{"formula": "SiFI3 adsorbed on Si-terminated NiSi2(111)", "xc": "rev-vdW-DF2", "ΔZPE of adsorption [eV]": 0.01, "total net Bader charge summed over the adsorbate atoms [e]": -0.01, "adsorbate-induced work function change, one adsorbate per 1.15 nm² [eV]": 0.12, "upper end of the adsorbate's harmonic vibrational spectrum [cm⁻¹]": 857}
{"formula": "SiH3Cl* on Si-terminated C54-TiSi2(111)", "xc": "rev-vdW-DF2", "remark": "a pose with a barely broken bond is lower; some starts fell apart, so it may be short-lived", "ΔZPE of adsorption [eV]": 0.02, "total net Bader charge summed over the adsorbate atoms [e]": -0.04, "adsorbate-induced work function change, one adsorbate per 1.36 nm² [eV]": -0.10, "upper end of the adsorbate's harmonic vibrational spectrum [cm⁻¹]": 2189}
{"formula": "CH3C(CH2)OH on Si-terminated MnP-type RhSi(011), axes b < a < c", "xc": "rev-vdW-DF2", "ΔZPE of adsorption [eV]": 0, "total net Bader charge summed over the adsorbate atoms [e]": -0.04, "adsorbate-induced work function change, one adsorbate per 1.58 nm² [eV]": -0.64, "upper end of the adsorbate's harmonic vibrational spectrum [cm⁻¹]": 3093}
{"formula": "SiHCl3_ads on ruthenium (0001)", "xc": "rev-vdW-DF2", "remark": "some starts fell apart, so it may be short-lived", "ΔZPE of adsorption [eV]": 0, "total net Bader charge summed over the adsorbate atoms [e]": -0.01, "adsorbate-induced work function change, one adsorbate per 1.02 nm² [eV]": -1.26, "upper end of the adsorbate's harmonic vibrational spectrum [cm⁻¹]": 2215}